The reaction Si-H + NH3 → Si-NH2 + H2 of one molecule with one Si-H bond in hydrogenated amorphous silicon carbonitride (SiCN:H) with 21% H (modelled as Si46N32C26H28) (at one 1.49 Å bond picked for a low transition state, with the attacked Si bonded to 1 H and 3 C, and the leaving H to 1 Si, with the molecule beside it, before it reacts) was studied in r2SCAN+rVV10 (remark: the glass is a bond-switching model), where its separation between the Si under attack and the departing H equals 1.48 angstrom, its distance between the attacked Si and the N of the molecule equals 3.75 angstrom, its distance of the transferred hydrogen atom from the molecule's nitrogen atom equals 1.02 angstrom and its H(leaving)–H(transferred) distance equals 2.34 angstrom.